crystal & space group & case & method & remark & result & lab value \\
\hline
ordered In0.25Al0.75Sb & I-42m, #121 & - & TASK & - & computed bandgap energy 1.78 eV & - \\
Cs2PuBrCl5 & Cm & - & HSE06 & - & magnetic moment per atom 0.44 Bohr magnetons per atom & - \\
KSc2NbO6 & C2/m & - & r2SCAN+rVV10+SOC & doubtful & hole effective mass (harmonic mean over directions) 2.335 mₑ & - \\
ordered Sn0.4Ge0.6S0.4Se0.6 & R3m, #160 & P = 2 GPa & PET-MAD-S 1.6 (machine-learned potential) & - & average volume per atom 23.1 Å³ per atom & - \\
In6PSb5 & C222, #21 & [100]–[010] shear strain: +4.5% & PBEsol & - & energy relative to the unstrained structure 5.804 meV atom⁻¹; shear stress component 1.281 GPa & - \\
BiSbGeO5 & Cm, #8 & +0.8% [001] uniaxial strain & HSE06 & - & computed E_g (direct) 3.590 eV; energy relative to the unstrained structure 0.337 meV atom⁻¹; uniaxial stress σ (positive in tension) 0.920 GPa & - \\
RuPt3 & Pm-3m, #221 & - & PBEsol & - & bulk elastic modulus 303 GPa & - \\
Zr2CuPdAl2 & C2/m & - & HSE06 & - & magnetic moment per atom 0.37 Bohr magnetons per atom & - \\
Ti3Cu4Si2 & P-62m, #189 & in the Ti3Cu4Ge2 lattice & PBEsol & - & near-Fermi-level density of states (DOS, window half-width ≈ 0.2 eV) 0.501 states/eV per atom & - \\
K2SnBrI3 & Immm & - & HLE16 & - & hole effective mass (harmonic mean over directions) 0.233 mₑ & - \\
Cd5HgSe2Te4 & C2, #5 & - & HSE06 & doubtful: it includes the strain energy of another functional's geometry & alloy formation enthalpy from the I-4m2 parent compounds Hg3SeTe2 and Cd3SeTe2 5.153 meV atom⁻¹ & - \\
TiO2(B) & - & -0.5% [010] uniaxial strain & GFN1-xTB (tight binding) & - & computed E_g (direct) 2.133 eV & unstrained TiO2 (anatase, I41/amd): smallest direct gap = 3.5 eV \\